Computed values

monoclinic Hf5Te8 (C2/m), neutral hafnium monovacancy (site 1 of 3), 26-atom host supercell by PBEsol => DOS within ~0.4 eV of EF 0.387 states/eV per atom
Cr3C2 (Cmcm), (110) surface, 10.7 Å film by r2SCAN => work function Φ 4.3 eV